DFT results

aqueous [WO2(C6H5O3)(OH)2]⁻, distorted octahedral, singlet, ligand bound by 1 carbonyl O and 1 phenolic O; ligand, in any protonation state: maltolate | B3LYP-D4/C-PCM with no outer waters | W–O bond length to the phenolic donor 2.127 Å | bond length from W to the ligand's carbonyl O 2.330 Å | bond length R(W–O_oxo) 1.752 Å | W–O_OH distance 1.976 Å